Calculated properties

According to DFT (r2SCAN), the (001) surface of triclinic Au3Ag2In2 (P-1) (13.2 Å film) has a mean nearest-neighbour (NN) spacing of 2.834 Å, a vertical distance between the film's topmost and bottommost nuclei of 11.81 Å and a shortest nearest-neighbor distance of 2.771 Å.

According to DFT (r2SCAN), the (010) surface of monoclinic InGaAsSb (Cm) (10.8 Å film) has a mean nearest-neighbour (NN) spacing of 2.554 Å, a vertical distance between the film's topmost and bottommost nuclei of 9.657 Å and a shortest nearest-neighbor distance of 2.428 Å.

According to hybrid DFT (HSE06), the (010) surface of monoclinic K2PbSn2Se4 (C2/m) (4.2 Å film) has a mean nearest-neighbour (NN) spacing of 2.687 Å, a vertical distance between the film's topmost and bottommost nuclei of 4.313 Å and a shortest nearest-neighbor distance of 2.529 Å.

According to hybrid DFT (HSE06), the (10-10) surface of CsRb3Au4 (R-3m) (8.3 Å film) has a mean nearest-neighbour (NN) spacing of 3.548 Å, a vertical distance between the film's topmost and bottommost nuclei of 7.194 Å and a shortest nearest-neighbor distance of 3.470 Å.

At the hybrid DFT (HSE06) level, the (010) surface of orthorhombic CaO3 (Aea2) (9.1 Å film) shows a mean nearest-neighbour (NN) spacing of 1.660 Å, a vertical distance between the film's topmost and bottommost nuclei of 7.610 Å and a shortest nearest-neighbor distance of 1.424 Å.

According to hybrid DFT (HSE06), the (100) surface of tetragonal Li2SrSnSe4 (I-42m) (7.0 Å film) has a mean nearest-neighbour (NN) spacing of 2.594 Å, a vertical distance between the film's topmost and bottommost nuclei of 6.588 Å and a shortest nearest-neighbor distance of 2.493 Å.

According to DFT (r2SCAN), the (001) surface of LaRhGe (C2/m) (20.7 Å film) has a mean nearest-neighbour (NN) spacing of 2.553 Å, a vertical distance between the film's topmost and bottommost nuclei of 18.80 Å and a shortest nearest-neighbor distance of 2.453 Å.

At the DFT (PBEsol) level, a (10-11) film of Nb6Ni7 (about 8 Å thick, with Ti for the outermost Nb) shows a mean nearest-neighbour (NN) spacing of 2.482 Å, a geometric thickness (center to center of the outermost atoms) of 7.461 Å and a first-neighbor distance from a substitutional site to the film's host atoms of 2.505 Å.

According to DFT (r2SCAN), the (11-20) surface of rhombohedral MgHf2C (R-3m) (6.5 Å film) has a mean nearest-neighbour (NN) spacing of 2.394 Å, a vertical distance between the film's topmost and bottommost nuclei of 4.811 Å and a shortest nearest-neighbor distance of 2.091 Å.

At the DFT (r2SCAN) level, the (11-20) surface of rhombohedral Ti2CAs (R-3m) (9.5 Å film) shows a mean nearest-neighbour (NN) spacing of 2.208 Å, a vertical distance between the film's topmost and bottommost nuclei of 8.893 Å and a shortest nearest-neighbor distance of 2.025 Å.

At the DFT (PBEsol) level, the (110) surface of cubic CrMn2Ni (Fm-3m) (8.0 Å film) (remark: doubtful) shows a mean nearest-neighbour (NN) spacing of 2.407 Å, a vertical distance between the film's topmost and bottommost nuclei of 6.343 Å and a shortest nearest-neighbor distance of 2.356 Å.

At the DFT (r2SCAN) level, the (110) surface of Ca3AgIn2 (P4/mmm) (5.2 Å film) shows a mean nearest-neighbour (NN) spacing of 3.109 Å, a vertical distance between the film's topmost and bottommost nuclei of 3.467 Å and a shortest nearest-neighbor distance of 2.962 Å.